{"formula": "BiI3", "case": "sheet", "xc": "GGA-PBE", "avg. NN distance rNN [Å]": 3.120, "z_max − z_min of the atomic positions [Å]": 3.646, "lattice parameter a [Å]": 7.831, "mean distance between the bismuth site and the 6 closest atoms [Å]": 3.120}
{"formula": "Sn", "sg": "P63/mmc", "xc": "GGA-PBE", "avg. NN distance rNN [Å]": 2.874, "lattice parameter a [Å]": 4.700, "length of lattice vector c [Å]": 15.36, "mean distance between the tin site and the 4 closest atoms [Å]": 2.879}
{"formula": "trigonal Hg6SSe2Te3", "sg": "P3m1, trigonal", "case": "+1.8% [0001]/[1-100] shear strain", "xc": "r2SCAN meta-GGA", "avg. NN distance rNN [Å]": 2.707, "smallest first-neighbour distance of tellurium [Å]": 2.800, "longest Te bond length in the first coordination shell [Å]": 2.843}
{"formula": "In3Te2S", "sg": "P-3m1", "case": "+1.5% biaxial strain in the (0001) plane, other dimensions held", "xc": "r2SCAN meta-GGA", "avg. NN distance rNN [Å]": 2.992, "smallest first-neighbour distance of sulfur [Å]": 2.916, "longest S bond length in the first coordination shell [Å]": 2.916}
{"formula": "Nb2Mo2O11", "sg": "R-3m", "case": "on the lattice of V2Mo2O11", "xc": "PBE+D3(BJ)", "avg. NN distance rNN [Å]": 1.793, "mean distance between the niobium site and the 6 closest atoms [Å]": 1.947}
{"formula": "ordered CdS0.5Se0.5", "case": "two-dimensional (2D) nanosheet", "xc": "GGA-PBEsol", "avg. NN distance rNN [Å]": 2.663, "z_max − z_min of the atomic positions [Å]": 3.128, "lattice parameter a [Å]": 3.790, "mean distance between the cadmium site and the 3 closest atoms [Å]": 2.697}
{"formula": "orthorhombic lead sulfide (PbS)", "sg": "Pnma, orthorhombic", "case": "constrained to the SnS lattice", "xc": "rVV10", "avg. NN distance rNN [Å]": 2.880, "mean distance between the lead site and the 3 closest atoms [Å]": 2.921}
{"formula": "vacancy-ordered double perovskite rubidium hexabromoplatinate", "case": "constrained to the K2PtBr6 lattice", "xc": "GGA-PBE", "avg. NN distance rNN [Å]": 2.776, "mean distance between the rubidium site and the 12 closest atoms [Å]": 3.739}
{"formula": "trigonal In3Sc2AlN6", "sg": "P31m, trigonal", "case": "constrained to the In3AlGa2N6 lattice", "xc": "DFT-LDA", "avg. NN distance rNN [Å]": 1.965, "mean distance between the scandium site and the 4 closest atoms [Å]": 2.047}
{"formula": "rhombohedral LaYAl2O6", "sg": "R32, rhombohedral", "case": "+1% strain along [0001], no Poisson relaxation", "xc": "GGA-PBE", "avg. NN distance rNN [Å]": 2.010, "smallest first-neighbour distance of aluminum [Å]": 1.916, "longest Al bond length in the first coordination shell [Å]": 1.942}
{"formula": "rhombohedral Cr2Se2Te", "sg": "R3m, rhombohedral", "case": "constrained to the V2Se2Te lattice", "xc": "rev-vdW-DF2", "avg. NN distance rNN [Å]": 2.571, "mean distance between the chromium site and the 6 closest atoms [Å]": 2.599}
{"formula": "GeSb2Se4", "case": "two-dimensional (2D) nanosheet, biaxially strained in plane by +2.4%", "xc": "rev-vdW-DF2", "avg. NN distance rNN [Å]": 2.805, "z_max − z_min of the atomic positions [Å]": 10.27, "smallest first-neighbour distance of germanium [Å]": 2.667, "longest Ge bond length in the first coordination shell [Å]": 2.667}
{"formula": "ordered SnS1.5Se0.5", "case": "two-dimensional (2D) nanosheet, biaxially strained in plane by +2%", "xc": "GGA-PBEsol", "avg. NN distance rNN [Å]": 2.611, "z_max − z_min of the atomic positions [Å]": 3.042, "smallest first-neighbour distance of selenium [Å]": 2.701, "longest Se bond length in the first coordination shell [Å]": 2.705}
{"formula": "rhombohedral ordered ZnSn0.5Ge0.5O3", "sg": "R3, rhombohedral", "case": "+2% equibiaxial strain in (0001), other strain components zero", "xc": "GGA-PBE", "avg. NN distance rNN [Å]": 1.991, "smallest first-neighbour distance of zinc [Å]": 2.015, "longest Zn bond length in the first coordination shell [Å]": 2.314}
{"formula": "Li2TaNbO6", "sg": "R-3", "case": "+1.12% shear strain between [11-20] and [1-100]", "xc": "GGA-PBE", "avg. NN distance rNN [Å]": 1.997, "smallest first-neighbour distance of tantalum [Å]": 1.997, "longest Ta bond length in the first coordination shell [Å]": 2.003}
{"formula": "cubic ordered In0.75Ga0.25P", "sg": "P-43m, cubic", "case": "-3.6% strain along [110], no Poisson relaxation", "xc": "GGA-PBEsol", "avg. NN distance rNN [Å]": 2.409, "smallest first-neighbour distance of phosphorus [Å]": 2.346, "longest P bond length in the first coordination shell [Å]": 2.515}
{"formula": "Ru11Rh", "sg": "Amm2", "case": "+2.4% biaxial strain in the (010) plane, other dimensions held", "xc": "r2SCAN meta-GGA", "avg. NN distance rNN [Å]": 2.680, "smallest first-neighbour distance of rhodium [Å]": 2.702, "longest Rh bond length in the first coordination shell [Å]": 2.787}
{"formula": "monoclinic ordered SnSe1.25S0.75", "sg": "Cm, monoclinic", "case": "+4.5% strain along [001], no Poisson relaxation", "xc": "PBE+D3(BJ)", "avg. NN distance rNN [Å]": 2.654, "smallest first-neighbour distance of sulfur [Å]": 2.605, "longest S bond length in the first coordination shell [Å]": 2.623}
{"formula": "Ti2SSeTe2", "sg": "P3m1", "case": "on the lattice of Hf2SSeTe2", "xc": "PBE+D3(BJ)", "avg. NN distance rNN [Å]": 2.634}
{"formula": "tetragonal CoPd3", "sg": "P4/mmm, tetragonal", "case": "constrained to the CoNi3 lattice", "xc": "GGA-PBEsol", "avg. NN distance rNN [Å]": 2.382, "mean distance between the palladium site and the 10 closest atoms [Å]": 2.437}
{"formula": "ordered HfSe1.5Te0.5", "case": "two-dimensional (2D) nanosheet, biaxially strained in plane by +2.4%", "xc": "GGA-PBEsol", "avg. NN distance rNN [Å]": 2.699, "z_max − z_min of the atomic positions [Å]": 3.325, "smallest first-neighbour distance of selenium [Å]": 2.652, "longest Se bond length in the first coordination shell [Å]": 2.681}
{"formula": "anatase vanadium dioxide", "sg": "I41/amd, tetragonal", "case": "constrained to the TiO2 lattice", "xc": "GGA-PBE", "avg. NN distance rNN [Å]": 1.955, "mean distance between the vanadium site and the 6 closest atoms [Å]": 1.956}
{"formula": "trigonal Ga3ScAl2N6", "sg": "P31m, trigonal", "case": "+1% equibiaxial strain in (0001), other strain components zero", "xc": "GGA-PBEsol", "avg. NN distance rNN [Å]": 1.940, "smallest first-neighbour distance of aluminum [Å]": 1.896, "longest Al bond length in the first coordination shell [Å]": 1.911}
{"formula": "rhombohedral ordered Hf0.8Zr0.2C", "sg": "R-3m, rhombohedral", "case": "+2% equibiaxial strain in (0001), other strain components zero", "xc": "GGA-PBE", "avg. NN distance rNN [Å]": 2.358, "smallest first-neighbour distance of carbon [Å]": 2.354, "longest C bond length in the first coordination shell [Å]": 2.378}